Computed values

HFeSe<sub>2</sub> [Cmcm, orthorhombic] was studied in TPSS, where its net moment equals 0.14 μB per atom. sodium lithium manganese oxide (NaLiMn<sub>4</sub>O<sub>8</sub>) [Pmmn, orthorhombic] was studied in DFT (r2SCAN), where its net moment equals 1.00 μB per atom. sodium yttrium iron oxide (NaYFe<sub>6</sub>O<sub>8</sub>) [R-3, rhombohedral] was studied in DFT (r2SCAN), where its net moment equals 0.00 μB per atom. Within hybrid DFT (HSE06), cobalt zirconium tungsten oxide (Co<sub>2</sub>ZrWO<sub>8</sub>) [Amm2, orthorhombic] (remark: not the ground state) is found to have a net moment of 0.67 μB per atom. FeCo<sub>2</sub>CSn [P4/mmm, tetragonal] was studied in DFT (PBE), where its net moment equals 0.49 μB per atom. the Co-Pt-Al compound Co<sub>2</sub>PtAl [Pmmm, orthorhombic] was studied in DFT (PBE), where its net moment equals 0.61 μB per atom. Within DFT (PBE), α-MnS [Fm-3m] (-2.4% biaxial strain in the (001) plane) (remark: not the ground state) is found to have a net moment of 2.20 μB per atom. Within SCAN, hafnium zirconium vanadium oxide (Hf<sub>2</sub>ZrVO<sub>8</sub>) [Cmmm, orthorhombic] is found to have a net moment of 0.08 μB per atom. Within MS2, CoCu3 [R-3m] is found to have a net moment of 0.44 μB per atom. magnesium iron titanium oxide (MgFeTi<sub>2</sub>O<sub>6</sub>) [P1, triclinic] was studied in PBE+U, where its net moment equals 0.00 μB per atom. Within DFT (PBEsol), the Co-Cu compound CoCu [Cmmm, orthorhombic] is found to have a net moment of 0.77 μB per atom. the Ti-Ag-Al compound TiAgAl<sub>2</sub> [Fm-3m, cubic] was studied in AM05, where its net moment equals 0.00 μB per atom.